Relaxed structures from a DFT study of Be on Si's site next to S on C's site in SiC (P63mc)

They can include metastable forms and reference structures, such as a clean host or a free molecule. Learned potentials proposed many of the starting structures, and made any amorphous part.

A periodic cell (BeC199SSi199), relaxed in HSEsol:
400
Lattice="15.3109 0 0 -7.6554 13.2596 0 0 0 20.0429" pbc="T T T"
Si 10.717 2.653 -0.001
Si -3.063 5.305 -0.001
Si 9.187 5.305 -0.001
Si -4.594 7.955 -0.001
Si -1.532 7.955 -0.002
Si 1.53 7.957 -0.001
Si 4.593 7.957 -0.001
Si 7.655 7.955 -0.002
Si 0 10.607 -0.002
Si 3.062 10.608 -0.001
Si 6.123 10.607 -0.002
C 6.131 0.002 1.869
C 9.187 0.001 1.878
C 12.247 0.001 1.878
C 15.303 0.002 1.869
C -1.533 2.653 1.877
C 1.525 2.657 1.87
C 4.598 2.657 1.87
C 7.656 2.653 1.877
C 10.717 2.653 1.879
C -3.063 5.304 1.879
C -0.002 5.305 1.878
C 3.062 5.305 1.878
C 6.125 5.305 1.878
C 9.186 5.304 1.879
C -4.594 7.956 1.878
C -1.532 7.954 1.877
C 1.531 7.956 1.879
C 4.593 7.956 1.879
C 7.655 7.954 1.877
C -3.061 10.6 1.868
C 0 10.607 1.877
C 3.062 10.607 1.879
C 6.123 10.607 1.877
C 9.184 10.599 1.868
C -4.594 13.258 1.884
Si -0.004 1.768 2.498
Si 3.062 1.788 2.47
Si 6.127 1.768 2.498
Si 9.187 1.768 2.505
Si 12.247 1.768 2.505
Si -1.533 4.422 2.505
Si 1.529 4.425 2.502
Si 4.595 4.425 2.502
Si 7.656 4.422 2.505
Si 10.717 4.421 2.506
Si -3.063 7.073 2.507
Si -0.001 7.074 2.505
Si 3.062 7.074 2.506
Si 6.125 7.074 2.505
Si 9.186 7.073 2.507
Si -4.594 9.722 2.51
Si -1.53 9.72 2.508
Si 1.53 9.724 2.507
Si 4.593 9.724 2.507
Si 7.653 9.72 2.508
Si -6.145 12.36 2.475
Si -3.043 12.36 2.475
Si 0.004 12.373 2.503
Si 3.062 12.374 2.504
Si 6.119 12.373 2.503
C -0.003 1.769 4.387
C 3.062 1.791 4.364
C 6.126 1.769 4.387
C 9.187 1.767 4.391
C 12.247 1.767 4.391
C -1.532 4.421 4.391
C 1.53 4.421 4.39
C 4.593 4.421 4.39
C 7.655 4.421 4.391
C 10.717 4.42 4.392
C -3.062 7.072 4.391
C 0 7.072 4.389
C 3.062 7.071 4.391
C 6.123 7.072 4.389
C 9.186 7.072 4.391
C -4.594 9.724 4.39
C -1.532 9.724 4.385
C 1.53 9.724 4.391
C 4.593 9.724 4.391
C 7.655 9.724 4.385
C -6.146 12.362 4.363
C -3.042 12.362 4.363
C 0.001 12.375 4.39
C 3.062 12.374 4.389
C 6.122 12.375 4.39
Si -4.594 13.254 4.743
Si 6.133 0.003 5.003
Si 15.301 0.003 5.003
Si 1.519 2.658 5
Si 4.605 2.658 5
Si 7.66 2.655 5.01
Si 10.717 2.654 5.011
Si 13.774 2.655 5.01
Si -3.064 5.308 5.012
Si -0.004 5.309 5.009
Si 3.062 5.306 5.01
Si 6.127 5.309 5.009
Si 9.187 5.308 5.012
Si -4.594 7.959 5.017
Si -1.532 7.958 5.014
Si 1.53 7.957 5.011
Si 4.593 7.957 5.011
Si 7.655 7.958 5.014
Si -0.005 10.603 5.015
Si 3.062 10.606 5.012
Si 6.128 10.603 5.015
Si 1.533 13.258 5.009
Si 4.59 13.258 5.009
Si -3.068 10.59 5.051
Si 9.191 10.59 5.051
C 1.519 2.675 6.888
C 4.604 2.675 6.889
C 7.659 2.653 6.892
C 10.717 2.651 6.891
C 13.775 2.653 6.892
C -3.063 5.304 6.891
C -0.002 5.311 6.888
C 3.062 5.303 6.891
C 6.125 5.311 6.888
C 9.187 5.304 6.891
C -1.526 7.945 6.891
C 7.65 7.945 6.891
C -4.594 7.954 6.891
C 1.532 7.956 6.89
C 4.591 7.956 6.89
C -3.044 10.584 6.892
C 0.004 10.611 6.893
C 3.062 10.607 6.891
C 6.12 10.611 6.893
C 9.168 10.584 6.892
S -4.594 13.151 6.901
C -1.501 13.257 6.887
C 1.541 13.256 6.888
C 4.582 13.256 6.888
C 7.624 13.257 6.887
Si 7.686 0.882 7.519
Si 10.717 0.884 7.519
Si 13.748 0.882 7.519
Si 3.062 3.546 7.531
Si 9.191 3.541 7.518
Si 12.243 3.541 7.518
Si -0.02 3.563 7.521
Si 6.143 3.563 7.521
Si -1.535 6.194 7.518
Si 1.529 6.193 7.518
Si 4.594 6.193 7.518
Si 7.658 6.194 7.518
Si 10.717 6.196 7.517
Si -0.004 8.841 7.515
Si 3.062 8.841 7.517
Si 6.127 8.841 7.515
Si -3.058 8.855 7.509
Si 9.181 8.855 7.509
Si -1.559 11.463 7.521
Si 1.53 11.486 7.518
Si 4.593 11.486 7.518
Si 7.683 11.463 7.521
Si 1.343 0.985 7.595
Si 4.781 0.985 7.595
Be -4.594 11.18 7.629
C 1.516 0.895 9.427
C 4.607 0.895 9.427
C 7.659 0.884 9.404
C 10.717 0.885 9.403
C 13.775 0.884 9.404
C -0.002 3.54 9.405
C 3.062 3.536 9.411
C 6.125 3.54 9.405
C 9.187 3.537 9.403
C 12.247 3.537 9.403
C -1.532 6.189 9.404
C 1.53 6.189 9.403
C 4.593 6.189 9.403
C 7.655 6.189 9.404
C 10.717 6.188 9.403
C -3.061 8.839 9.402
C -0.001 8.84 9.402
C 3.062 8.84 9.403
C 6.124 8.84 9.402
C 9.184 8.839 9.402
C -4.594 11.479 9.43
C -1.532 11.492 9.409
C 1.531 11.492 9.404
C 4.592 11.492 9.404
C 7.655 11.492 9.409
Si 1.527 2.665 10.043
Si 4.596 2.665 10.043
Si 7.659 2.653 10.025
Si 10.717 2.653 10.023
Si 13.775 2.653 10.025
Si -3.064 5.308 10.021
Si -0.004 5.311 10.025
Si 3.062 5.311 10.026
Si 6.127 5.311 10.025
Si 9.188 5.308 10.021
Si -4.594 7.963 10.015
Si -1.537 7.961 10.02
Si 1.529 7.959 10.022
Si 4.594 7.959 10.022
Si 7.66 7.961 10.02
Si -6.103 10.616 10.016
Si -3.085 10.616 10.016
Si -0.005 10.608 10.022
Si 3.062 10.608 10.022
Si 6.128 10.608 10.022
Si -4.594 13.217 10.011
Si -1.517 13.246 10.037
Si 7.641 13.246 10.037
Si 1.534 13.257 10.025
Si 4.589 13.257 10.025
C 3.062 0.007 11.898
C 6.126 0 11.91
C 9.186 0 11.903
C 12.248 0 11.903
C 15.308 0 11.91
C -1.532 2.653 11.903
C 1.53 2.656 11.912
C 4.594 2.656 11.912
C 7.655 2.653 11.903
C 10.717 2.653 11.902
C -3.063 5.305 11.901
C 0 5.305 11.903
C 3.062 5.306 11.904
C 6.124 5.305 11.904
C 9.186 5.305 11.901
C -4.594 7.957 11.9
C -1.53 7.956 11.902
C 1.531 7.956 11.902
C 4.593 7.956 11.902
C 7.654 7.956 11.902
C -3.056 10.604 11.909
C 0.001 10.607 11.903
C 3.062 10.608 11.902
C 6.122 10.607 11.903
C 9.179 10.604 11.909
Si -0.003 1.768 12.532
Si 3.062 1.766 12.532
Si 6.126 1.768 12.532
Si 9.187 1.768 12.529
Si 12.247 1.768 12.529
Si -1.533 4.422 12.528
Si 1.53 4.425 12.534
Si 4.593 4.425 12.534
Si 7.656 4.422 12.528
Si 10.717 4.422 12.527
Si -3.064 7.075 12.526
Si -0.002 7.075 12.528
Si 3.062 7.075 12.529
Si 6.125 7.075 12.528
Si 9.187 7.075 12.526
Si -4.594 9.726 12.525
Si -1.533 9.724 12.53
Si 1.53 9.724 12.528
Si 4.593 9.724 12.528
Si 7.656 9.724 12.53
Si -6.122 12.37 12.526
Si -3.065 12.37 12.526
Si 0.001 12.373 12.532
Si 3.062 12.375 12.529
Si 6.122 12.373 12.532
C -0.001 1.769 14.416
C 3.062 1.77 14.416
C 6.124 1.769 14.416
C 9.186 1.768 14.414
C 12.248 1.768 14.414
C -1.532 4.421 14.414
C 1.531 4.422 14.417
C 4.593 4.422 14.417
C 7.655 4.421 14.414
C 10.717 4.42 14.413
C -3.062 7.072 14.413
C 0 7.072 14.414
C 3.062 7.073 14.414
C 6.123 7.072 14.414
C 9.186 7.072 14.413
C -4.594 9.723 14.414
C -1.529 9.723 14.417
C 1.531 9.724 14.414
C 4.592 9.724 14.414
C 7.652 9.723 14.417
C -6.124 12.377 14.414
C -3.063 12.377 14.414
C 0 12.375 14.416
C 3.062 12.376 14.414
C 6.123 12.375 14.416
Si 0 -0.001 15.031
Si 3.062 0 15.031
Si 6.123 -0.001 15.031
Si 9.186 0 15.032
Si 12.248 0 15.032
Si -1.533 2.653 15.032
Si 1.53 2.653 15.033
Si 4.593 2.653 15.033
Si 7.656 2.653 15.032
Si 10.717 2.653 15.031
Si -3.063 5.306 15.031
Si -0.001 5.306 15.032
Si 3.062 5.306 15.034
Si 6.124 5.306 15.032
Si 9.186 5.306 15.031
Si -4.594 7.957 15.03
Si -1.531 7.956 15.032
Si 1.53 7.957 15.032
Si 4.593 7.956 15.032
Si 7.655 7.956 15.032
Si -6.125 10.607 15.029
Si -3.063 10.607 15.029
Si 0 10.606 15.033
Si 3.062 10.607 15.032
Si 6.123 10.606 15.033
C -0.001 0 16.911
C 3.062 0 16.911
C 6.124 0 16.911
C 9.187 0 16.911
C 12.247 0 16.911
C -1.533 2.653 16.911
C 1.53 2.653 16.912
C 4.593 2.653 16.912
C 7.656 2.653 16.911
C 10.717 2.652 16.911
C -3.063 5.304 16.911
C -0.001 5.305 16.912
C 3.062 5.305 16.913
C 6.124 5.305 16.912
C 9.186 5.304 16.911
C -4.594 7.955 16.91
C -1.531 7.955 16.911
C 1.531 7.956 16.912
C 4.593 7.956 16.912
C 7.654 7.955 16.912
C -6.125 10.608 16.911
C -3.062 10.608 16.911
C 0.001 10.608 16.912
C 3.062 10.608 16.912
C 6.123 10.608 16.912
Si 1.53 0.884 17.535
Si 4.593 0.884 17.535
Si 7.656 0.885 17.535
Si 10.717 0.885 17.537
Si 13.778 0.885 17.535
Si -0.002 3.537 17.536
Si 3.062 3.537 17.536
Si 6.125 3.537 17.536
Si 9.187 3.537 17.537
Si 12.247 3.537 17.537
Si -1.532 6.188 17.537
Si 1.53 6.189 17.538
Si 4.593 6.189 17.538
Si 7.656 6.188 17.537
Si 10.717 6.188 17.537
Si -3.063 8.839 17.535
Si -0.001 8.84 17.538
Si 3.062 8.84 17.538
Si 6.124 8.84 17.538
Si 9.186 8.839 17.535
Si -4.594 11.491 17.535
Si -1.531 11.491 17.535
Si 1.531 11.492 17.538
Si 4.592 11.492 17.538
Si 7.654 11.491 17.535
C 1.53 0.884 19.422
C 4.593 0.884 19.422
C 7.657 0.885 19.42
C 10.717 0.885 19.423
C 13.777 0.885 19.42
C -0.003 3.537 19.42
C 3.062 3.537 19.421
C 6.126 3.537 19.421
C 9.187 3.537 19.423
C 12.247 3.537 19.423
C -1.532 6.187 19.423
C 1.53 6.188 19.424
C 4.593 6.188 19.424
C 7.655 6.187 19.423
C 10.717 6.188 19.423
C -3.063 8.837 19.419
C -0.001 8.839 19.423
C 3.062 8.84 19.423
C 6.124 8.839 19.423
C 9.186 8.837 19.419
C -4.594 11.491 19.421
C -1.531 11.491 19.421
C 1.531 11.492 19.423
C 4.592 11.492 19.423
C 7.654 11.491 19.421
Si 6.128 0 20.033
Si 9.187 0 20.041
Si 12.247 0 20.041
Si 15.306 0 20.033
Si 1.527 2.655 20.032
Si 4.596 2.655 20.033
Si 7.657 2.653 20.039
Si 13.777 2.653 20.039
Si -0.002 5.305 20.041
Si 3.062 5.305 20.04
Si 6.125 5.305 20.041
Si -3.062 10.603 20.035
Si 9.185 10.603 20.035
Si -4.594 13.258 20.036
